First-principles data

SevenNet-l3i5 (machine-learned potential) predicts that Hf2Ir2CoNiAl2 in P-4m2 (+2% strain along the [100] axis, no transverse cell relaxation) has an E(ε) − E(0) of 0.365 meV atom⁻¹ and a uniaxial normal stress (compression negative) of 1.952 GPa.